| Crystal | Space group | Functional | Heat of formation [eV/atom] |
|---|---|---|---|
| PdAuAgIn | #119 | TM | -0.3 |